Simulation summary

We ran DFT (r2SCAN) on Zn2GeO4 (space group P4122) and found that its highest polar LO phonon frequency is 710 1/cm.

We ran r²SCAN+U+rVV10 on Tl₂MoCl₆ (space group I4/mmm, no. 139) and found that its dNN(Mo–Cl) is 2.37 Å and its dNN(Tl–Cl) is 3.40 Å.

We ran r²SCAN+U and HSE06 on MgVP₄O₁₂ (space group C2/c, no. 15) and found that its electronic dielectric constant is 2.54, its vibrational part of the static dielectric constant is 2.58, its n is 1.59, its birefringence is 0.018, its sub-bandgap reflectance is 0.052 and its high-frequency polarizability α∞ is 17.6 Å³ per formula unit.

When LiBeSb (space group P6₃mc, no. 186) (at 300 K) is calculated with DFT (r2SCAN), the frequency ω at which the normalized cumulative κL of 100 nm grains reaches 50% is 85 1/cm and the frequency ω at which the normalized cumulative κL of 100 nm grains reaches 90% is 115 1/cm.

When p-type conduction in RbLaNb₂O₇ (space group Imma, no. 74) is calculated with HSE06 with spin–orbit coupling (remark: The holes are so heavy that they may hop rather than move in bands, which the calculation assumes), the thermopower S with 1e+18 carriers/cm³ at 600 K is 802 μV K⁻¹, the thermopower S with 1e+19 carriers/cm³ at 600 K is 604 μV K⁻¹, the thermopower S with 1e+20 carriers/cm³ at 600 K is 406 μV K⁻¹ and the thermopower S with 1e+21 carriers/cm³ at 600 K is 212 μV K⁻¹.

When delafossite YCuO₂ (space group R-3m, no. 166) (at 600 K) is calculated with DFT (r2SCAN), the 100 × F_cubic/F_harmonic at classical thermal displacements is 27, the percent 4-phonon contribution to τ⁻¹ of heat-carrying phonons is 25 and the off-diagonal contribution to lattice thermal conductivity in percent is 2.

When p-type conduction in Nb₂P₄O₁₅ (space group P2₁, no. 4) is calculated with HSE06 with spin–orbit coupling (remark: The holes are so heavy that they may hop rather than move in bands, which the calculation assumes), the maximum power factor divided by relaxation time at 300 K is 1.6 ×10¹⁰ W/(m K² s), the maximum power factor divided by relaxation time at 600 K is 1.7 ×10¹⁰ W/(m K² s) and the maximum power factor divided by relaxation time at 900 K is 2.2 ×10¹⁰ W/(m K² s).

When p-type conduction in delta-Al(OH)₃ is calculated with r²SCAN with spin–orbit coupling (remark: The holes are so heavy that they may hop rather than move in bands, which the calculation assumes), the thermopower S with 1e+18 carriers/cm³ at 900 K is 921 μV K⁻¹, the thermopower S with 1e+19 carriers/cm³ at 900 K is 723 μV K⁻¹, the thermopower S with 1e+20 carriers/cm³ at 900 K is 524 μV K⁻¹ and the thermopower S with 1e+21 carriers/cm³ at 900 K is 326 μV K⁻¹.

When Rb₂Bi₂(SeO₃)₃F₂ (space group Cm, no. 8) is calculated with DFT (r2SCAN), the average phonon frequency of the Rb atoms is 89 1/cm, the average phonon frequency of the Bi atoms is 97 1/cm, the average phonon frequency of the Se atoms is 249 1/cm, the average phonon frequency of the O atoms is 390 1/cm and the average phonon frequency of the F atoms is 240 1/cm.

When holes in Be2SnGeAs4 (space group I-4) is calculated with HSE06 with spin–orbit coupling, the thermopower S with 1e+18 carriers/cm³ at 300 K is 373 μV K⁻¹, the thermopower S with 1e+19 carriers/cm³ at 300 K is 208 μV K⁻¹, the thermopower S with 1e+20 carriers/cm³ at 300 K is 92 μV K⁻¹ and the thermopower S with 1e+21 carriers/cm³ at 300 K is 32 μV K⁻¹.

We ran r²SCAN with spin–orbit coupling on CaBi₂O₅ (space group Cmcm, no. 63) (remark: The undoped crystal's own electrons and holes change the coefficient by 10 μV/K or more up to 10²¹ per cm³ at 300 K, up to 10²¹ at 600 K and up to 10²¹ at 900 K, and the second set's often at heavier doping and lower temperature too. Those values, of which some even have their sign reversed, hang on the overlap, and on giving electrons and holes the same relaxation time. r2SCAN can close a real gap. HSE06 gives these bands no gap) and found that its undoped conductivity σ along lattice vector c divided by scattering time τ at 300 K is 87 ×10¹⁸ per Ω m s, its undoped conductivity σ along lattice vector c divided by scattering time τ at 600 K is 82 ×10¹⁸ per Ω m s and its undoped conductivity σ along lattice vector c divided by scattering time τ at 900 K is 77 ×10¹⁸ per Ω m s.

We ran HSE06 with spin–orbit coupling on n-type conduction in Li₂IrIn (space group F-43m, no. 216) and found that its thermopower S with 1e+18 carriers/cm³ at 900 K is -12 μV K⁻¹, its thermopower S with 1e+19 carriers/cm³ at 900 K is -12 μV K⁻¹, its thermopower S with 1e+20 carriers/cm³ at 900 K is -12 μV K⁻¹ and its thermopower S with 1e+21 carriers/cm³ at 900 K is -11 μV K⁻¹.